Simulation summary

When a (010)-oriented surface of Hf4O (Fdd2, orthorhombic) (13.9 Å thick) is calculated with HSE06 (remark: doubtful: it includes the strain energy of another functional's geometry), the surface energy is 2.66 J/m2.
We ran PET-MAD-S 1.6 (machine-learned potential) on a (100)-oriented surface of Cs2NiPo2 (Immm, orthorhombic) (7.9 Å thick) and found that its surface energy is 0.35 J/m2.
When a (110)-oriented surface of Mg4ZnSn3 (P4/mmm, tetragonal) (11.3 Å thick) is calculated with PBEsol, the surface energy is 0.64 J/m2.
When a (001)-oriented surface of Au6Ag5Ge (Immm, orthorhombic) (12.2 Å thick) is calculated with r²SCAN, the surface energy is 1.04 J/m2.